First-principles data

Calculations on an Al atom (in AlBr2; bonded to 2 Br, and to 3 O of the surface) of the adsorbed product of the step O-H* + AlBr3 → O-AlBr2* + HBr on α-Al2O3 (0001) (hydroxylated, bridging OH: 15.3 nm⁻²) (surface coverage 0.73 nm⁻²) with r²SCAN+rVV10 (remark: the product may have lower forms) yield a min. Al-Br bond distance of 2.46 Å, a largest bonded Al–Br distance of 2.49 Å, a length of the shortest bond from aluminum to surface oxygen of 1.73 Å, a longest adsorbate–surface Al–O bond of 1.96 Å and a height above the topmost non-hydrogen atom of the adsorbate-free surface of 1.0 Å.

Calculations on a Hf atom (bonded to 5 O at 1.93 to 2.12 Å; 2.5 Å from the defect's centre; 2.0 Å into the amorphous HfO2 from the interface) at an O vacancy (charge +2; 2.1 Å into the amorphous HfO2 from the interface) in a stack of amorphous HfO2 on monolayer WS2 with r²SCAN ΔSCF on HSE06+D3(BJ) geometries (remark: atoms' shifts narrowly missed their lab check; one small model of the interface; includes a wider rearrangement of the stack; the frozen core made Hf's shifts 21% too large in test molecules) yield a Hf 4f BE shift vs. the same atom without the defect of 0.45 eV.

Calculations on a pair made of Cl on the O site and the H interstitial in monoclinic ZrO2 (charge -1, spin 1/2, on the O site with 3 Zr at a mean 2.09 Å, about C1 symmetry, nucleus: Zr with 6 O at 2.12 to 2.30 Å and 1 Cl at 2.47 Å, with the most spin) with PBEsol on HSE06 geometries (remark: hardly checked against measurements for such a metal; the orbital term is left out, and may be large; the isotropic part lacks core polarization) yield a Zr-91 spin-dipolar hyperfine constant A_dip (A∥ = A_iso + 2A_dip) of 9.07 MHz.

Calculations on an In atom (bonded to 5 O; to 4 O without the defect; 2.99 Å from the defect) at an O vacancy (charge 0; the missing O was bonded to 1 In and 3 Zn; nearest metals Zn at 1.7 Å, Zn at 1.8 Å, In at 2.2 Å, Zn at 2.7 Å and In at 3.0 Å) in non-crystalline In-Zn oxide of metal composition In:Zn = 1:2 with DFT-r2SCAN (remark: not checked against measurements; a learned potential made the glass; it may ionize in a larger cell; includes a lasting rearrangement of the glass; with the core hole its sign may differ) yield an In 1s BE shift (initial state only) vs. mean In BE of the defect-free film of 0.03 eV and an initial-state In 1s core-level binding energy shift relative to the same atom in the defect-free structure of -0.12 eV.

With RPBE//r²SCAN+rVV10, we obtain for the reaction O-H* + O-Zr(OH)3* → (O)2Zr(OH)2* + H2O (condensation; following O-H* + ZrCl4 → O-ZrCl3* + HCl and then O-ZrCl3* + H2O → O-ZrCl2(OH)* + HCl and then O-ZrCl2(OH)* + H2O → O-ZrCl(OH)2* + HCl and then O-ZrCl(OH)2* + H2O → O-Zr(OH)3* + HCl; the grafted Zr is bonded to one O and one OH of the surface) on OH-terminated amorphous SiO2 (4.1 OH nm⁻²) (periodic cell with a 1.45 nm² cross section) (remark: not checked against measurements; may be largely strain; one patch of a glass that a learned potential made) a barrier height ΔE‡ of 0.74 eV, a back-reaction barrier from the surface-bound products of 0.39 eV and an overall barrier height including desorption, max(Ej − Ei) over all states i and later states j of 0.74 eV.

With RPBE//r²SCAN+rVV10, we obtain for the reaction GaCl3(g) + H* → GaCl2* + HCl(g) (exchange with a surface group; the molecule's Cl atom bonds to the surface group's H atom, and the rest of the molecule stays on the surface) at a surface P atom on hydrogen-terminated (001) surface of GaP with 2×2 periodicity (one H per dimer, 1.18 nm² cell) (remark: not checked against measurements) a reactant Ead (negative for exothermic adsorption) of -0.59 eV, an energy of reaction ΔEr (reactants and products both separated) of 0.70 eV, an energy change on going from infinitely separated reactants to surface-bound products, before any desorb of 0.70 eV and an energy change on desorption of the product molecule (adsorbed → gas) of -0.01 eV.

Calculations on an adlayer of NO on Al/Cu-terminated θ-CuAl2(101) (1.41 nm² cell) with r²SCAN+rVV10//rev-vdW-DF2 (remark: not checked against measurements; the surface itself rearranges; at best metastable in rev-vdW-DF2) yield an average binding energy per adsorbate at 2.8 per nm², with negative meaning bound of -3.06 eV, an average binding energy per adsorbate at 7.1 per nm², with negative meaning bound of -2.77 eV and an average binding energy per adsorbate at 8.5 per nm², with negative meaning bound of -2.38 eV.

With RPBE, we obtain for an O vacancy near the interface of SiO2 on Si0.75Ge0.25(001) strained to Si (0.9 Å into the Si0.75Ge0.25 from interface 1, total charge 0, reaction: among the atoms of Si-Si + NH3, a step that breaks N-H and forms Si-H) (remark: one path at one site in one model; not checked against measurements) a ΔE = E_final − E_initial of -0.07 eV.

With DFT-r2SCAN, we obtain for an O atom (bonded to 3 In and 1 Zn; 2.76 Å from the defect) at interstitial H (charge +1; as a hydroxyl; nearest metals Zn at 2.4 Å, In at 2.6 Å, In at 2.7 Å, In at 2.8 Å and Zn at 2.8 Å) in non-crystalline In-Zn oxide of metal composition In:Zn = 5:1 (remark: not checked against measurements; a learned potential made the glass; without the cell's charged background, about 0.2 eV higher per unit of positive charge; with the core hole its sign may differ) an O 1s BE shift (initial state only) vs. mean O BE of the defect-free film of -0.36 eV and an initial-state O 1s core-level binding energy shift relative to the same atom in the defect-free structure of 0.11 eV.

With HSE06 on r²SCAN geometries, we obtain for an O atom (bonded to 2 In and 1 Ga; 3.46 Å from the defect) at an O vacancy with one H 3.5 Å away (charge -1; as H on metal; the missing O was bonded to 1 In and 3 Zn; the metals nearest to the vacant site are In at 1.6 Å, In at 1.8 Å, Zn at 2.0 Å, Zn at 3.6 Å and In at 3.9 Å) in amorphous InGaZnO4 (cooled at 270 K/ps) (remark: such values missed their lab check; a learned potential made the glass; metals trap two of the electrons, and in HSE06 such forms are almost never as stable as charge +1; includes a lasting rearrangement of the glass) a ¹⁷O quadrupole coupling constant (C_Q) of 4.86 MHz.

Calculations on an N atom (bonded to 2 H, and to 2 W of the surface) of intact adsorbed NH2 on bare W(110) slab (surface coverage 0.88 nm⁻²) with PBEsol ΔSCF on r²SCAN+rVV10 geometries (remark: its lab check passed, but had no case like this; at best metastable, as a reacted form is lower) yield a N 1s BE (vs. EF, one-point calibration to experiment) of 398.32 eV.

Calculations on an O self-interstitial in ZrHfO4 (space group Pc) (net spin moment: 1 μB for charge +1, 0 μB for charge 0) with DFT-r2SCAN (remark: one charge is never the lowest (negative U); from an extrapolated curve; such values missed their lab check) yield an E(q = +1, Req of q = 0) − E(q = +1, Req of q = +1) of 0.73 eV and a Huang–Rhys factor in charge state +1, starting from the geometry of charge state 0 of 20.